gaseous NH3; PBE0-D3(BJ); permanent dipole moment 1.52 D; HOMO energy, E_HOMO -7.71 eV; calculated E_LUMO − E_HOMO 7.44 eV; zero-point vibrational energy (ZPVE) 90.6 kJ mol⁻¹; molar entropy under standard conditions of pressure, 298 K 192 J/(mol K); harmonic wavenumber of the strongest infrared band 1034 1/cm
an isolated pair of neutral Cu and Nb atoms, lowest electronic state found, classical scattering by the repulsive part of the potential, by centre-of-mass energy; scalar-relativistic ωB97M-V (remark: not checked against measurements); σm at 100 eV 3.84 Å²; σm at 300 eV 2.43 Å²; σm at 1000 eV 1.38 Å²; σm at 3000 eV 0.742 Å²
detachment of the CCHCHCHCH ring from Rh(cyclo[CCHCHCHCH])(C2H4)2* on Rh(211), with the ring and Rh(C2H4)2 both remaining adsorbed; rev-vdW-DF2 (remark: this method puts whole depositions too far uphill; a pose with a barely broken bond is lower); reaction energy for separately adsorbed reactants and products -0.10 eV
H_i close to the Si(001)–Si4O5N2 boundary, depth of 1.9 Å in amorphous Si4O5N2 from interface 2, 1 N neighbor(s) in charge state +1, 1 Si neighbor(s) in charge state -1; HSE (remark: one site in one model; its depth differs with its charge; this method missed its lab check); +1/-1 trap level above the silicon valence band edge 1.11 eV; Ec − E(+1/-1), Si 0.02 eV; ε(+1/-1) − E_VBM, a-Si4O5N2 3.38 eV; CTL (+1/-1) depth below the a-Si4O5N2 CBM 2.62 eV
rutile GeO2, Y atom occupying a Ge lattice site (Y(Ge)), most stable geometry for each charge state; HSE (remark: the supercell may bias an open shell's anisotropy; not checked against measurements); defect level E(0/-1) − Ev, hydrostatic strain with ΔV/V₀ = -1.5% 0.316 eV; defect level E(0/-1) − Ev, hydrostatic strain with ΔV/V₀ = +1.5% 0.320 eV; ε(0/-1) − E_VBM at -2% biaxial (001) strain 0.355 eV; ε(0/-1) − E_VBM at +2% biaxial (001) strain 0.333 eV; defect level E(0/-1) − Ev, uniaxially stressed along [100] to -1% strain 0.323 eV; defect level E(0/-1) − Ev, uniaxially stressed along [100] to +1% strain 0.320 eV
Si, Se–S complex (Se(Si)–S(Si)), charge +2, atom: Si with 1 S at 2.28 Å and 3 Si at 2.33 to 2.37 Å, 2.3 Å from the defect; HSE06 ΔSCF on r2SCAN geometries (remark: such values missed their lab check; one k-point can split like atoms by about 0.3 eV; the frozen core may make Si's shifts 10 to 20% too large); change in silicon 2p binding energy from its perfect-crystal value 1.47 eV
a-InGaZnO4 (cooling rate 3 K/ps), Ga atom (bonded to 5 O at 1.87 to 2.13 Å) (the higher in coupling of 2 such), defect-free, melt-quenched sample 3; LAK on r2SCAN geometries (remark: such values missed their lab check; a learned potential made the glass); ⁷¹Ga C_Q -15.1 MHz
gas-phase reaction MoCl5 + Si(NH2)(OSiH3)3 → Mo(NH2)Cl4 + SiCl(OSiH3)3, second reactant: a molecular model of an amino group on oxide; surface modeled: silicon oxynitride; CCSD(T)//ωB97X-D3(BJ) (remark: not checked against measurements); enthalpy of reaction at 298 K -55.5 kJ mol⁻¹